the reaction Hf(cyclo[C(CH2)CHCHCHCH])* → Hf* + cyclo[C(CH2)CHCHCHCH]* on Si-terminated HfSi(210) (axes b < c < a) / rev-vdW-DF2 / transition-state Hf–C bond length for the bond being broken: 3.55 Å / TS imaginary mode frequency with a frozen slab (absolute value): 41 cm-1 / Bader charge on the adsorbate in the transition state (net): -0.61 e / ΔE_ZPE‡ for the forward reaction: -0.06 eV